compound  symmetry  functional  result
Ga2VTi  P4/mmm  r2SCAN  L* value 75; a* coordinate in CIELAB color space 0.00; b* (CIELAB color) 1; CIELAB chroma C* 1
Nb3AsP6O24  R3  r2SCAN  principal EFG component V_zz at the As site -3.84 ×10²¹ V/m²; EFG asymmetry (As) 0.00; As quadrupolar coupling constant C_Q (absolute value) 28.9 MHz; highest-frequency As NQR line 14.4 MHz
NpBiTe  P4/nmm  r2SCAN+rVV10  ΔH_f -1.02 eV/atom
Cs2CuMnBr6  P4/nmm  r2SCAN+U+rVV10 shifted to the HSE06 gap  computed absorption edge offset above E_g 0.17 eV; photon energy at which the direct absorption coefficient reaches 10 μm⁻¹ 1.43 eV; 589 nm absorption coefficient due to k-conserving transitions 26 per μm; ideal solar cell efficiency for a 0.5 μm thick absorber with direct absorption only 27.9 %
PaMnF6  R-3  r2SCAN+U  m_n* parallel to the (001) plane 9.1 m0; electron effective mass along the c axis 8.1 m0
Ni4CuZn3  R-3m  r2SCAN  average imaginary part of the interband relative permittivity (800–2500 nm) 32
Sc3CoRu2Sn3  P-62m  r2SCAN  average imaginary part of the interband relative permittivity (800–2500 nm) 25
Ru3Tc  P63/mmc  r2SCAN  Ru quadrupolar coupling constant C_Q (absolute value) 25.0 MHz; highest-frequency Ru NQR line 7.46 MHz
Fe2CoTlBr8  P1  r2SCAN+U+rVV10 shifted to the HSE06 gap  computed absorption edge offset above E_g 0.24 eV; photon energy at which the direct absorption coefficient reaches 10 μm⁻¹ 2.65 eV; 589 nm absorption coefficient due to k-conserving transitions 0.32 per μm; ideal solar cell efficiency for a 0.5 μm thick absorber with direct absorption only 17.8 %
C10H17AuCuN6O  P-1  r2SCAN+rVV10  minimum O–H interatomic distance 0.97 angstrom; minimum C–H interatomic distance 1.09 angstrom; minimum C–N interatomic distance 1.16 angstrom; minimum Cu–O interatomic distance 1.94 angstrom; minimum Au–C interatomic distance 1.99 angstrom
TiMnGa4  P4/mmm  r2SCAN  Ti 3d contribution to N(E_F) in states per eV per Ti atom 0.31; Mn 3d contribution to N(E_F) in states per eV per Mn atom 0.19; Ga 4s contribution to N(E_F) in states per eV per Ga atom 0.005; Ga 4p contribution to N(E_F) in states per eV per Ga atom 0.059
ZrTa2Mo  Immm  r2SCAN  shear modulus G 66.7 GPa; E 177 GPa; Poisson's ratio 0.33; density ρ 12.3 g/cm^3; hydrostatic bulk modulus 173 GPa; universal anisotropy 0.31
In2CdSe2S2  C2  r2SCAN+rVV10  VB1–VB2 splitting 0.01 eV
C10H8Cl4N2Zn  P-1  r2SCAN+rVV10 shifted to the HSE06 gap  photon energy at which the direct absorption coefficient reaches 1 μm⁻¹ 4.67 eV; computed absorption edge offset above E_g 0.18 eV; photon energy at which the direct absorption coefficient reaches 10 μm⁻¹ 4.75 eV; 589 nm absorption coefficient due to k-conserving transitions 0.00 per μm; ideal solar cell efficiency for a 0.5 μm thick absorber with direct absorption only 0.0 %
HfGeTe  P4/nmm  r2SCAN+rVV10  average imaginary part of the interband relative permittivity (800–2500 nm) 12
CuNb4Si  P4/mcc  r2SCAN  ε″ (interband, 3 eV) 18; ε″ (interband, 5 eV) 9.4